First-principles data

| formula | system | theory | length of the Al–O bond to the leaving group [Å] | d(Al–F) of the new bond [Å] | angle between the newly bound group and the leaving group at the reaction center [degrees] |
|---|---|---|---|---|---|
| intermediate species in Al–O bond rupture via HF attack on AlCl₂(H₂O)-OAl(OH)₂(H₂O) (a molecular model of Al₂O₃) in aqueous medium | 3 further explicit waters, etchant at 1 mol/L, a path on which the metal first binds the new group; at this point: with the bond whole and a new group other than water on the metal | B3LYP-D4/C-PCM | 1.921 | 1.757 | 89 |